{"compound": "amorphous HfO₂ surface with an OH density of 6.7 nm⁻²", "system": "reaction [C6H5O3P]H* + Hf(NMe2)4 → [C6H5O3P]Hf(NMe2)3* + HNMe2 (Hf(NMe2)4 = tetrakis(dimethylamido)hafnium) at a full inhibitor layer of phenylphosphonic acid (bound by PhPO3H2 + OH* → PC6H5O3* + H* + H2O; 3.3 per nm²), 1.19 nm² periodic slab, gas held at 10 Pa", "method": "transition-state theory on HSE06-D3(BJ)//r2SCAN+rVV10", "remark": "not checked against measurements; from a constrained structure, not a true saddle; one patch of a glass that a learned potential made; the separated products may be too high; the top may be a constrained point on the way into the layer; with estimated vibrations", "log10 of net reaction events per site per second at 150 °C, disregarding competing reactions": -8.3, "log10 of net reaction events per site per second at 250 °C, disregarding competing reactions": -7.8, "log10 of net reaction events per site per second at 350 °C, disregarding competing reactions": -7.4}